Calculated properties

| formula | case | theory | remark | one-third of the trace of the ¹⁷O hyperfine tensor [MHz] | principal value of A(¹⁷O) with the smallest magnitude [MHz] | oxygen-17 principal hyperfine parameter A of intermediate magnitude [MHz] | principal value of A(¹⁷O) with the largest magnitude [MHz] |
|---|---|---|---|---|---|---|---|
| amorphous form of In2O3 | O atom (neighbours In at 2.14 Å (which has 5 O), In at 2.14 Å (5 O), In at 2.22 Å (5 O); 2.38 Å from the defect) at an O vacancy (charge +1; the missing O was bonded to 4 In; nearest metals In at 1.9 Å, In at 2.2 Å, In at 2.2 Å, In at 2.7 Å and In at 4.0 Å) | LAK on r2SCAN geometries | not checked against measurements; a learned potential made the glass; it may ionize in a larger cell; this form is never the stable one in HSE06 | -29.3 | -21.0 | -21.5 | -45.6 |
| a-InGaZnO4 at a low density of 4.75 g/cm³ | O atom (neighbours Zn at 1.97 Å (which has 4 O), In at 2.06 Å (4 O), In at 2.10 Å (5 O); 2.63 Å from the defect) at an O vacancy (charge +1; the missing O was bonded to 3 In; nearest metals In at 2.1 Å, In at 2.3 Å, In at 2.5 Å, Ga at 3.2 Å and Zn at 3.6 Å) | DFT (r2SCAN) | not checked against measurements; a learned potential made the glass; it may ionize in a larger cell; this form is never the stable one in HSE06 | -103 | -96.0 | -97.0 | -116 |